| compound | symmetry | system | method | remark | effective mass of electrons [mₑ] |
|---|---|---|---|---|---|
| MgAgAlTe3 | Cm | - | DFT-LDA | - | 0.11 |
| SrMg2O3 | Immm | at the lattice parameters of BaMg2O3 | hybrid DFT (HSE06) | - | 0.36 |
| chalcopyrite MgSiN2 | - | +2.4% equibiaxial strain in (001) | DFT (PBEsol) | - | 0.43 |
| Ag3InP2O8 | C2/m | - | hybrid DFT (HSE06) | - | 0.43 |
| AuScO2 | R-3m | on the lattice of AgScO2 | r2SCAN+D3(BJ) | - | 0.60 |
| C10H24Cu2N4O8 | P-1 | - | HSE12s | not the ground state; doubtful | 4.22 |
| Na2TlAsO4 | I-42m | at the lattice parameters of Na2TlPO4 | DFT (r2SCAN) | - | 0.71 |
| AlB6N7 | R3 | - | GFN1-xTB (tight binding) | doubtful | 2.31 |
| OF2 | Pnma | at 4 GPa | DFT-LDA | - | 1.67 |
| Mg2Zn3SSe4 | R3m | - | DFT (r2SCAN) | - | 0.16 |
| SrMgBi4O8 | Cm | - | DFT-LDA | - | 0.60 |
| PdGeS2Se | C2/m | +0.75% equibiaxial strain in (010) | revTPSS | - | 0.41 |
| BeAg2F4 | I-42m | - | OFR2 | - | 0.55 |
| Rb2AgTlF6 | C2/m | +2% uniaxial strain along [100], other dimensions held | DFT (PBEsol) | - | 0.51 |
| TeAsBr | P3m1 | at the lattice parameters of TeAsI | r2SCAN+D3(BJ) | doubtful: two programs disagree under rev-vdW-DF2 | 0.24 |
| C2H4O2SSe | Pc | -2% uniaxial strain along [010] | HSE06+D3 | - | 1.11 |
| KSbSeTe | R3m | - | hybrid DFT (HSE06) | - | 0.17 |
| BaCaAl2O5 | Cm | - | DFT (r2SCAN) | - | 0.52 |
| PbZn2O3 | Immm | - | DFT (PBEsol) | - | 0.92 |
| La3LuSc2O9 | P3m1 | -3% equibiaxial strain in (0001) | DFT (PBEsol) | - | 1.74 |
| Li2CaNb2O7 | I4/mmm | - | WC | - | 0.40 |
| InAl3BP5 | R3m | - | DFT-LDA | - | 0.21 |
| GeSnSeTe | P63mc | - | hybrid DFT (HSE06) | - | 0.30 |
| C8H8Br4 | P21/c | at 0.5 GPa | rVV10 | doubtful | 2.25 |